First-principles data

Task: estimate the RPBE result for S substituting for Cu at the Σ9 (221)[1-10] symmetric tilt grain boundary in fcc Cu (one S atom per 0.39 nm² of boundary, pulled along its normal at 0 K with the lateral lattice held, 80-site bicrystal 5.1 Å across at its narrowest with boundaries 12 Å apart) (remark: not checked against measurements; less sure, as a step didn't converge; the boundary with S gave way in part first, so it may depend much on the loading steps).
Answer: ideal tensile strength change vs. pristine GB -22.5 %